DFT results

compound  space group  functional  result
Cs2MnRhH6  P-3m1  r2SCAN  first-neighbor distance r(Rh–H) 1.73 Å; first-neighbor distance r(Mn–H) 1.97 Å; first-neighbor distance r(Cs–H) 3.25 Å
C10H8Br2N2Zn  P-1, #2  r2SCAN+rVV10  first-neighbor distance r(H–C) 1.08 Å; first-neighbor distance r(N–C) 1.33 Å; first-neighbor distance r(N–Zn) 2.05 Å; first-neighbor distance r(Zn–Br) 2.35 Å
MgGa2Br2Cl6  P-3, #147  r2SCAN+rVV10  first-neighbor distance r(Ga–Cl) 2.23 Å; first-neighbor distance r(Ga–Br) 2.25 Å; first-neighbor distance r(Mg–Cl) 2.51 Å
Y4TeS3  P63/mmc  r2SCAN  first-neighbor distance r(Y–S) 2.73 Å; first-neighbor distance r(Y–Te) 3.10 Å
KNaSb2O4  C2, #5  r2SCAN  first-neighbor distance r(Sb–O) 1.97 Å; first-neighbor distance r(Na–O) 2.35 Å; first-neighbor distance r(K–O) 2.59 Å
ScAuIn2  P4/mmm, #123  r2SCAN  first-neighbor distance r(Au–In) 3.08 Å; first-neighbor distance r(Sc–In) 3.08 Å
CsSrUCl6  P-31c, #163  r2SCAN+U  first-neighbor distance r(U–Cl) 2.78 Å; first-neighbor distance r(Sr–Cl) 2.90 Å; first-neighbor distance r(Cs–Cl) 3.52 Å
CuNi2S3  Fdd2, #43  r2SCAN  first-neighbor distance r(Ni–S) 2.18 Å; first-neighbor distance r(Cu–S) 2.25 Å
C6H4Br2S3  P21/c, #14  r2SCAN+rVV10  first-neighbor distance r(C–H) 1.09 Å; C–C nearest-neighbor distance 1.37 Å; first-neighbor distance r(C–S) 1.71 Å; first-neighbor distance r(C–Br) 1.87 Å
LaPt2Au4  I4/mmm, #139  r2SCAN  Pt–Pt nearest-neighbor distance 2.74 Å; Au–Au nearest-neighbor distance 2.76 Å; first-neighbor distance r(La–Au) 2.99 Å
Zr3Ta2Ge3  P63/mcm, #193  r2SCAN  Ta–Ta nearest-neighbor distance 2.72 Å; first-neighbor distance r(Zr–Ge) 2.73 Å
Mg4In4Sn5  I4/m, #87  r2SCAN  first-neighbor distance r(Mg–Sn) 3.14 Å; first-neighbor distance r(In–Sn) 3.19 Å